crystal; space group; theory; formation energy from the elements [eV per atom]
orthorhombic OsTeS; Pmn21; r2SCAN; -0.20